Computed values

With r2SCAN molecular dynamics, we obtain for the recoil ejection of SiF2 from the surface of initially clean Si(100)-p(2×2) (asymmetric dimers) with 5.1 HF/nm² added (SiF2 group with 2 Si–Si bonds to the solid and its Si at 1.37 Å below the outermost atom, launched as a whole with 5.607 eV along the outward normal, 1.18 nm² surface cell, T = 0 K, single trajectory) a kinetic energy of the SiF2 along the normal (at 13.3 fs) of 4.76 eV, a kinetic energy of the SiF2 along the normal (at 28.3 fs) of 3.13 eV, a kinetic energy of the SiF2 along the normal (at 47.8 fs) of 1.47 eV, a kinetic energy of the SiF2 along the normal (at 83.8 fs) of 0.23 eV, a kinetic energy of the SiF2 along the normal (at 155.8 fs) of 0.20 eV and a kinetic energy of the SiF2 along the normal (at 220.3 fs) of 0.21 eV.